Q: What does r2SCAN give for Ge1 Hf2 N1(112̄0) surface in P6₃/mmc (4.8 Å film)?
A: The surface energy per unit area is 1.75 J m-2.

Task: estimate the r2SCAN result for Au1 Ba1 Pd2(101̄0) surface in R3̄m (5.3 Å film).
Answer: surface energy per unit area 1.00 J m-2

Task: estimate the PET-MAD-S 1.6 (machine-learned potential) result for the (11-20) surface of RaCd2As2 in P-3m1 (4.5 Å film).
Answer: surface energy per unit area 0.53 J m-2

Task: estimate the HSE06 result for Ga1 In1 Ni4 Zr2(112̄0) surface in P3̄m1 (10.4 Å film) (remark: doubtful: it includes the strain energy of another functional's geometry).
Answer: surface energy per unit area 1.86 J m-2

Task: estimate the BEEF-vdW result for Ag1 Cl3 Mg1(0 1 0) surface in P2₁/m (13.0 Å film) (remark: doubtful: it includes the strain energy of another functional's geometry).
Answer: surface energy per unit area 0.22 J m-2

Q: What does HISS+SOC give for the (001) surface of Sc4BBi2 in I4/mmm (7.5 Å film) (remark: doubtful: it includes the strain energy of another functional's geometry)?
A: The surface energy per unit area is 0.56 J m-2.

Task: estimate the LDA result for Co1 Ge1 Zr1(0 0 1) surface in Pnma (7.1 Å film) (remark: doubtful: it includes the strain energy of another functional's geometry).
Answer: surface energy per unit area 2.72 J m-2

Q: What does vdW-DF-cx give for Ca3 In3 Pt2(101̄0) surface in P6̄2m (12.7 Å film) (remark: doubtful: it includes the strain energy of another functional's geometry)?
A: The surface energy per unit area is 1.07 J m-2.

Task: estimate the HSE06 result for Ga1 Sc5 Te4(1 0 0) surface in I4/m (9.1 Å film) (remark: doubtful: it includes the strain energy of another functional's geometry).
Answer: surface energy per unit area 0.87 J m-2

Q: What does HSE06 give for C6 Ta1 V5(0 1 0) surface in C2/m (8.9 Å film) (remark: doubtful: it includes the strain energy of another functional's geometry)?
A: The surface energy per unit area is 3.10 J m-2.

Task: estimate the r2SCAN result for plutonium trichloride(0001) surface in P6₃/m (4.2 Å film) (remark: doubtful: it includes the strain energy of another functional's geometry).
Answer: surface energy per unit area 0.11 J m-2

Task: estimate the SG4 result for Ba6 Cu1 Ni1(101̄0) surface in P3̄1c (13.2 Å film) (remark: doubtful: it includes the strain energy of another functional's geometry).
Answer: surface energy per unit area 0.38 J m-2